{"formula": "amorphous ternary oxide containing indium and gallium in a mole ratio of 3 to 1", "case": "O atom (bonded to 3 In; 1.54 Å from the defect) at interstitial H (charge -1; as a hydroxyl; nearest metals Ga at 2.3 Å, In at 2.7 Å, In at 2.8 Å, In at 2.9 Å and In at 3.1 Å)", "xc": "HSE06 on r2SCAN geometries", "remark": "such values missed their lab check; a learned potential made the glass; metals trap two of the electrons, and in HSE06 such forms are almost never as stable as charge +1; includes a lasting rearrangement of the glass", "C_Q(¹⁷O) [MHz]": 4.90}